Simulation summary

Hf2Ir5GaB2 [P4/mbm] / r2SCAN / field gradient's asymmetry (Hf): 0.20
Tl2HgSnBr4 [C2/m] / r²SCAN+rVV10 / field gradient's asymmetry (Tl): 0.19 / field gradient Vzz (Hg): -3.28 ×10²¹ V/m² / field gradient's asymmetry (Hg): 0.63 / quadrupole coupling size (Hg): 30.7 MHz / highest NQR line (Hg): 16.3 MHz
BaAu2GeSe2S2 [C2] / r²SCAN+rVV10 / field gradient's asymmetry (Ge): 0.61
CsNa3Hg4F12 [Im-3] / r2SCAN / field gradient's asymmetry (Hg): 0.00 / quadrupole coupling size (Hg): 47.5 MHz / highest NQR line (Hg): 23.7 MHz
La2Rh4PtB4 [Fmmm] / r2SCAN / field gradient's asymmetry (B): 0.28
Sr3Pd2Au9 [Immm] / r2SCAN / field gradient's asymmetry (Pd): 0.16
CsNa4Hg3F12 [Im-3] / r2SCAN / field gradient's asymmetry (Hg): 0.05 / quadrupole coupling size (Hg): 415 MHz / highest NQR line (Hg): 207 MHz
HfMnAu4 [C2/m] / r2SCAN / field gradient's asymmetry (Hf): 0.16
CsPuSeF2 [Cmcm] / r²SCAN+rVV10 / field gradient's asymmetry (Se): 0.14
RbPtGe2 [Cmcm] / r2SCAN / field gradient's asymmetry (Ge): 0.57
SrPtZnSi2 [I-4m2] / r2SCAN / field gradient's asymmetry (Si): 0.17
BaNiIrSi2 [I-4m2] / r2SCAN / field gradient's asymmetry (Si): 0.54
Au7In2Bi [Cmmm] / r2SCAN / field gradient's asymmetry (Bi): 0.02
Ni6RuPt5 [Immm] / r2SCAN / field gradient's asymmetry (Ru): 0.03
Tl2CrNp2S6 [C2/m] / r²SCAN+rVV10 / field gradient's asymmetry (Tl): 0.09 / field gradient's asymmetry (Cr): 0.04
CeYZn2As2O2 [P4mm] / r2SCAN / field gradient's asymmetry (O): 0.07
Li3AuHg2In3 [P-62m] / r2SCAN / field gradient's asymmetry (Hg): 0.00 / quadrupole coupling size (Hg): 315 MHz / highest NQR line (Hg): 157 MHz
NiPt8Ga2 [C2/m] / r2SCAN / field gradient's asymmetry (Ni): 0.30
MnCo2AuN [P4/mmm] / r2SCAN / field gradient's asymmetry (Co): 0.29
Sr2RhAu [Amm2] / r2SCAN / field gradient's asymmetry (Rh): 0.10 / field gradient Vzz (Au): 25.5 ×10²¹ V/m² / field gradient's asymmetry (Au): 0.78 / quadrupole coupling size (Au): 337 MHz / highest NQR line (Au): 185 MHz
MnRh5Pt6 [Immm] / r2SCAN / field gradient's asymmetry (Mn): 0.43
CoIr3 [Imm2] / r2SCAN / field gradient's asymmetry (Co): 0.67
BaPd5Au7 [Imm2] / r2SCAN / field gradient's asymmetry (Ba): 0.17
Mg8Ni2Ir [C2/m] / r2SCAN / field gradient's asymmetry (Ni): 0.15 / field gradient Vzz (Ir): -8.17 ×10²¹ V/m² / field gradient's asymmetry (Ir): 0.47
CaYB [Cmcm] / r2SCAN / field gradient's asymmetry (Ca): 0.67 / highest NQR line (Ca): 0.549 MHz / field gradient's asymmetry (Y): 0.34
La2Au2Sb [P4/mbm] / r²SCAN+rVV10 / field gradient's asymmetry (La): 0.25 / field gradient Vzz (Au): 12.4 ×10²¹ V/m² / field gradient's asymmetry (Au): 0.76
Li2Ba2Cd [Immm] / r2SCAN / field gradient's asymmetry (Cd): 0.26
Ba2Pt4Zn3Ga [P-4m2] / r2SCAN / field gradient's asymmetry (Ga): 0.00
HgCdGeO4 [Cmcm] / r2SCAN / field gradient's asymmetry (Ge): 0.29
Cu3Au2Si [Cm] / r2SCAN / field gradient's asymmetry (Si): 0.07
Y3RuPt2InSn2 [Amm2] / r2SCAN / field gradient's asymmetry (Sn): 0.21
HfAuSi [C2/m] / r2SCAN / field gradient's asymmetry (Hf): 0.32 / field gradient Vzz (Au): -9.07 ×10²¹ V/m² / field gradient's asymmetry (Au): 0.56